PET-OMAD-S (machine-learned potential) run on HfW (Pm-3m), +0.8% equibiaxial strain in (110) finished: energy relative to the unstrained cell = 1.147 meV/atom, mean in-plane stress, positive in tension = 1.288 GPa
MACE-MPA-0 (machine-learned potential) run on C, two-dimensional crystal, uniaxial strain of +1% in the sheet plane, transverse to the shortest primitive vector finished: energy relative to the unstrained cell = 2.295 meV/atom, uniaxial stress, positive in tension = 2.826 N/m
CHGNet 0.3.0 (machine-learned potential) run on GaAl3O6 (R-3), +3% uniaxial strain along [0001] finished: energy relative to the unstrained cell = 5.998 meV/atom, uniaxial stress, positive in tension = 6.682 GPa
DFT (LDA) run on Sn5Si7 (P3m1), +0.8% biaxial strain in the (10-10) plane finished: energy relative to the unstrained cell = 1.474 meV/atom, mean in-plane stress, positive in tension = 1.039 GPa
GFN1-xTB (tight binding) run on Si2CN4 (Aea2), -2.4% biaxial strain in the (001) plane finished: energy relative to the unstrained cell = 16.35 meV/atom, mean in-plane stress, positive in tension = -7.498 GPa
PET-OMat-S (machine-learned potential) run on GeSe, two-dimensional crystal, strained +1.5% along both in-plane axes (remark: doubtful: it relaxed to a cell whose proportions differ from the given one's by over 8%) finished: energy relative to the unstrained cell = 2.262 meV/atom, mean in-plane stress, positive in tension = 0.450 N/m
Stillinger-Weber (force field) run on Cd4SSe2Te (Pm), under biaxial strain of +2.25% in the (010) plane, other dimensions fixed finished: energy relative to the unstrained cell = 10.79 meV/atom, mean in-plane stress, positive in tension = 2.615 GPa
Tersoff (force field) run on Ge5Si3 (P3m1), +1.2% biaxial strain in the (0001) plane finished: energy relative to the unstrained cell = 3.736 meV/atom, mean in-plane stress, positive in tension = 2.267 GPa
DFT-PBEsol run on HfZr3O8 (P-4m2), sheared by +1.8% between the [110] and [001] axes finished: energy relative to the unstrained cell = 0.333 meV/atom, shear stress = 0.559 GPa
PET-OMAD-S (machine-learned potential) run on SnSb2S2Te2, two-dimensional crystal, strained +1% along both in-plane axes finished: energy relative to the unstrained cell = 0.727 meV/atom, mean in-plane stress, positive in tension = 0.555 N/m
DFT-PBE run on Se (Pm-3m), +1.2% equibiaxial strain in (001) (remark: doubtful) finished: energy relative to the unstrained cell = 3.476 meV/atom
MACE-MPA-0 (machine-learned potential) run on GaAlN2 (Pmn21), under biaxial strain of +3% in the (100) plane, other dimensions fixed finished: energy relative to the unstrained cell = 25.02 meV/atom, mean in-plane stress, positive in tension = 11.48 GPa